First-principles data

Sn$_{2}$Si$_{5}$C (space group Cmm2, orthorhombic); r²SCAN; formation energy from the elements 0.35 eV per atom
RhIrBaB$_{2}$ (space group I$\bar{4}$m2, tetragonal); LAK; formation energy from the elements -0.57 eV per atom
LiYO$_{2}$ (space group P6$_{3}$/mmc, hexagonal); GGA-PBEsol; formation energy from the elements -2.92 eV per atom
Y3Zn2In (space group P4/mmm); r²SCAN; formation energy from the elements -0.49 eV per atom
LaYZn2In2 (space group P-3m1); HSE (remark: doubtful: it includes the strain energy of another functional's geometry); formation energy from the elements -0.56 eV per atom
Ga$_{2}$MnBaGe (space group P4/mmm, tetragonal); MACE-MPA-0 (machine-learned potential); formation energy from the elements -0.30 eV per atom
Pb$_{2}$GeO$_{4}$ (space group P1, triclinic); rVV10; formation energy from the elements -1.29 eV per atom
SnPd$_{5}$Se$_{2}$ (space group I4/mmm, tetragonal); r²SCAN+D3(BJ); formation energy from the elements -0.42 eV per atom
Ga$_{3}$PAsSb (space group Imm2, orthorhombic); r²SCAN; formation energy from the elements -0.35 eV per atom
ZnRh$_{2}$Pt (space group Cmmm, orthorhombic); HSE; formation energy from the elements -0.28 eV per atom
CsIBr$_{2}$ (space group P6$_{3}$/mmc, hexagonal); HSE; formation energy from the elements -1.13 eV per atom
TiTaC (space group Pmmn, orthorhombic); PET-MAD-S 1.6 (machine-learned potential); formation energy from the elements -0.73 eV per atom
TiKF$_{2}$BrCl (space group I4/mmm, tetragonal); r²SCAN; formation energy from the elements -2.73 eV per atom
Al2S2IBr (space group Cm); PET-OMat-S+D3(BJ) (machine-learned potential); formation energy from the elements -1.15 eV per atom
RbLi2As (space group Fm-3m); AM05; formation energy from the elements -0.33 eV per atom
Zn$_{2}$MgS$_{2}$Se (space group P3m1, trigonal); HSE (remark: doubtful: it includes the strain energy of another functional's geometry); formation energy from the elements -1.11 eV per atom